Computed values

* B2 ruthenium monosilicide: GGA-PBEsol V/N 12 Å³ per atom
* Cd2ZnS3 (P3m1): HSE06 (remark: without LO-TO splitting) highest-frequency Γ mode without LO–TO splitting 325 1/cm
* Zn2SSe (Cm): HSE06 theoretical density 4.660 g/cm³, average nearest-neighbor distance ⟨dNN⟩ 2.383 angstrom, cell parameter a 14.57 angstrom, b-axis lattice constant 3.930 angstrom, length of lattice vector c 6.806 angstrom, β (conventional cell) 117.8 degrees
* Dy2CuAu (Fm-3m), +4.5% shear strain between [110] and [001]: WC magnetization M 2.4 Bohr magnetons per atom